Computed values

- surface reaction C2H5_ads → C2H4_ads + H_ads on single-crystal Ru(0001): r2SCAN+rVV10//rev-vdW-DF2 (remark: not checked against measurements) surface reaction energy ΔE, each adsorbate in its own cell -0.55 eV
- clean Mo(110) surface, reaction MoOCl4 → MoOCl4* (between the inhibitors) at a full inhibitor layer of butanal (bound by butanal → C4H7O* + ½ H2; 5.9 per nm²), less one molecule per cell,, lateral cell area: 1.54 nm²: rev-vdW-DF2//r2SCAN+rVV10 (remark: not checked against measurements; other bonds change too) reaction energy before product desorption, relative to the separated reactants -1.61 eV